First-principles data

LiAlSiS4 (space group I-4) by PET-OMAD-S (machine-learned potential) -> bulk modulus 31 GPa
Hg3S2Se (space group R3m) by DFT-PBEsol -> bulk modulus 57 GPa
HfPtGe (space group Pnma, #62) by PET-MAD-S 1.6 (machine-learned potential) -> bulk modulus 166 GPa
Ti3WCu2 (space group P4/mmm, #123) by PET-MAD-S 1.6 (machine-learned potential) -> bulk modulus 135 GPa
Co3AgCu3 (space group Imm2, #44) by EAM (force field) -> bulk modulus 130 GPa
Cu2ZnSnSe3Te (space group Cm, #8) by SevenNet-l3i5 (machine-learned potential) -> bulk modulus 56 GPa
LiNiGa6 (space group P4/mmm) by DFT-PBEsol -> bulk modulus 64 GPa
NbIr2 (space group P6/mmm) by DFT-HSE06 -> bulk modulus 305 GPa
LuFeSi (space group P-62m, #189) by DFT-PBEsol -> bulk modulus 104 GPa
Fe3Co2PtNi2 (space group Fmmm, #69) by DFT-PBEsol -> bulk modulus 226 GPa
NbCrPt6 (space group P-6m2, #187) by DFT-PBEsol -> bulk modulus 268 GPa
CuAsTe3 (space group Cmc21, #36) by MACE-MPA-0 (machine-learned potential) (remark: doubtful: the cell is unstable against strain in DFT) -> bulk modulus 45 GPa